Calculated properties

Calculations on monoclinic YCo(BO<sub>3</sub>)<sub>2</sub> (C2, no. 5) with r²SCAN+U yield a ΔH<sub>f</sub> of -2.6 eV/atom.
Calculations on BrF3 (Cmc21) with r²SCAN+rVV10 yield a ΔH<sub>f</sub> of -1.0 eV/atom.
With r²SCAN+U, we obtain for monoclinic CoGaGeO<sub>5</sub> (Cc, no. 9) a ΔH<sub>f</sub> of -1.7 eV/atom.
With r²SCAN+rVV10, we obtain for hexagonal manganese aluminum arsenide Mn<sub>3</sub>AlAs<sub>3</sub> (P6<sub>3</sub>mc, no. 186) a ΔH<sub>f</sub> of -0.3 eV/atom.
Calculations on MoMn3AlAs4 (C2/m) with r²SCAN+rVV10 yield a ΔH<sub>f</sub> of -0.3 eV/atom.
Calculations on orthorhombic lanthanum terbium titanium oxide La<sub>2</sub>TbTiO<sub>6</sub> (Ibca, no. 73) with r²SCAN+U yield a ΔH<sub>f</sub> of -3.6 eV/atom.
With r2SCAN meta-GGA, we obtain for LiPd2Al (I4/mmm) a ΔH<sub>f</sub> of -0.8 eV/atom.
Calculations on monoclinic copper scandium oxide Cu<sub>2</sub>Sc<sub>2</sub>O<sub>5</sub> (P2<sub>1</sub>/m, no. 11) with r²SCAN+U yield a ΔH<sub>f</sub> of -2.5 eV/atom.
With r2SCAN meta-GGA, we obtain for Co3Si (I-4) a ΔH<sub>f</sub> of -0.2 eV/atom.
With r2SCAN meta-GGA, we obtain for La2Ni17 (R-3m) a ΔH<sub>f</sub> of -0.1 eV/atom.
Measurements on Bi2O3 (P21/c) find a formation enthalpy of -573.9 kJ/mol. With r2SCAN meta-GGA, we obtain for Bi2O3 (Fdd2) a ΔH<sub>f</sub> of -1.2 eV/atom.
Calculations on Rb2GeO2S (C2/c) with r²SCAN+rVV10 yield a ΔH<sub>f</sub> of -1.7 eV/atom.
With r²SCAN+rVV10, we obtain for monoclinic yttrium scandium zirconium phosphide Y<sub>2</sub>Sc<sub>2</sub>ZrP<sub>3</sub> (P2<sub>1</sub>/m, no. 11) a ΔH<sub>f</sub> of -1.3 eV/atom.
Experimentally, Cu3Sn (Pmmn) has a formation enthalpy of -32.8 kJ/mol (orthorhombic Cu3Ti type). With r2SCAN meta-GGA, we obtain for ε-Cu3Sn (Pmmn) a ΔH<sub>f</sub> of 0.0 eV/atom.
Calculations on Mg2Rh5ZnB2 (P4/mbm) with r2SCAN meta-GGA yield a ΔH<sub>f</sub> of -0.6 eV/atom.
With r²SCAN+U, we obtain for Ni3HfO5 (P21/c) a ΔH<sub>f</sub> of -2.1 eV/atom.
With r2SCAN meta-GGA, we obtain for cubic lithium palladium hydride LiPdH<sub>3</sub> (Pm-3m, no. 221) a ΔH<sub>f</sub> of -0.3 eV/atom.
With r2SCAN meta-GGA, we obtain for cubic Tl<sub>2</sub>SnCl<sub>6</sub> (thallium hexachlorostannate) (Fm-3m, no. 225) a ΔH<sub>f</sub> of -1.2 eV/atom.
With r²SCAN+rVV10, we obtain for monoclinic CTeO<sub>5</sub> (P2<sub>1</sub>/c, no. 14) a ΔH<sub>f</sub> of -1.1 eV/atom.
Calculations on ThFe2B2 (I4/mmm) (no spin) with r2SCAN meta-GGA yield a ΔH<sub>f</sub> of -0.2 eV/atom.
Calculations on triclinic MgCr(CO<sub>3</sub>)<sub>2</sub> (P-1, no. 2) with HSE06+D3 yield a ΔH<sub>f</sub> of -1.9 eV/atom.
Calculations on monoclinic barium gallium oxide Ba<sub>2</sub>GaO<sub>3</sub> (P2<sub>1</sub>, no. 4) with r2SCAN meta-GGA yield a ΔH<sub>f</sub> of -2.5 eV/atom.
With r²SCAN+U, we obtain for monoclinic magnesium iron oxide MgFe<sub>4</sub>O<sub>5</sub> (C2/m, no. 12) a ΔH<sub>f</sub> of -1.7 eV/atom.
With r2SCAN meta-GGA, we obtain for hexagonal scandium cobalt boride Sc<sub>12</sub>Co<sub>7</sub>B<sub>16</sub> (P6/mmm, no. 191) a ΔH<sub>f</sub> of -0.6 eV/atom.